Computed values

r2SCAN meta-GGA gives a N dopant on an O site complexed with the Li interstitial in wurtzite ZnO (Cs geometry, charge q = 0) an average distance between the defect N atom and 4 neighboring Zn atoms of 1.944 angstrom, an average distance between the defect Li atom and 2 neighboring O atoms of 1.910 angstrom and a total spin magnetic moment of 0 μB.